Simulation summary

| Formula | Symmetry | System | Functional | Remark | Result |
|---|---|---|---|---|---|
| Cd2Hg2STe3 | P3m1 | neutral Hg vacancy (next to 3 S and 1 Te), 32-atom cell, from the pure elements | PBEsol | - | formation energy 1.52 eV |
| rhombohedral Ge$_{3}$HfN$_{8}$Si$_{2}$ | R3m | neutral N-site vacancy (V$_{\mathrm{N}}$) (next to 2 Ge, 1 Hf and 1 Si), 28-site supercell | r2SCAN | - | mean outward shift of the defect site's first shell of neighbours -0.065 Å; largest shift of a host atom 0.301 Å |
| orthorhombic Ir$_{5}$Nb$_{3}$Ta | Imm2 | - | HSE06 | - | formation energy -0.68 eV/atom |
| orthorhombic MoTa | Pmmm | (110) facet, 11.7 Å thick | PBEsol | - | calculated band gap 0.00 eV |
| tetragonal Ba$_{2}$Cd | I4/mmm | Sn substituting for Cd (Sn$_{\mathrm{Cd}}$), 1 in every 9 substituted | r2SCAN+D3(BJ)-ATM | - | density of states within about 0.4 eV of the Fermi level 0.923 states/eV per atom |
| monoclinic GeMg$_{3}$N$_{8}$Si$_{4}$ | C2 | neutral N-site vacancy (V$_{\mathrm{N}}$) (site 3 of 4), 32-atom cell, chemical potentials of the pure elements | r2SCAN+D3(BJ) | doubtful: it includes the strain energy of another functional's geometry | formation energy 4.48 eV |
| monoclinic LaLuO$_{3}$ | C2/m | - | PBEsol+D3(BJ) | doubtful: it includes the strain energy of another functional's geometry | energy of mixing from Lu2O3 and La2O3 in the P-3m1 structure 46.02 meV/atom |
| orthorhombic O$_{5}$Ta$_{2}$ | Cmmm | Na substituting for Ta (Na$_{\mathrm{Ta}}$), 1 in every 8 substituted | PBEsol | doubtful | substitution energy 12.28 eV |
| orthorhombic RhSiTa | Pnma | (001) facet, 10.9 Å thick | HSE06 | doubtful: it includes the strain energy of another functional's geometry | surface energy 3.21 J/m2 |
| orthorhombic Ag$_{2}$BaGeS$_{4}$ | I222 | (001) facet, 11.9 Å thick | HSE06 | - | calculated smallest direct gap 2.303 eV |
| cubic Ge$_{3}$N$_{4}$ | I$\bar{4}$3d | - | PBEsol | - | volume 11.3 Å³/atom |
| cubic AgMg$_{2}$Y | F$\bar{4}$3m | neutral Ag-site vacancy (V$_{\mathrm{Ag}}$), 32-atom cell, chemical potentials of the pure elements | PBEsol | - | formation energy 1.81 eV |
| BaAg2 | P6/mmm | (11-20) surface, 14.4 Å film | LDA (VWN) | - | density of states within about 0.2 eV of the Fermi level 0.355 states/eV per atom |
| cubic K$_{2}$O$_{6}$TaZr | Fm$\bar{3}$m | neutral Zr-site vacancy (V$_{\mathrm{Zr}}$), 40-atom cell, chemical potentials of the pure elements | SevenNet-l3i5 (machine-learned potential) | - | formation energy 16.14 eV |
| two-layer pseudowollastonite (CaO$_{3}$Si) | C2/c | Ga substituting for Si (Ga$_{\mathrm{Si}}$) (site 1 of 2), 1 in every 6 substituted | r2SCAN+D4 | - | net spin moment of the cell 1 μB; largest spin moment on one atom 0.251 μB |
| monoclinic AsGa$_{2}$In$_{2}$P$_{3}$ | Pm | Pb substituting for In (Pb$_{\mathrm{In}}$) (site 1 of 4), 1 in every 8 substituted | r2SCAN+rVV10 | doubtful: it includes the strain energy of another functional's geometry | substitution energy 1.74 eV |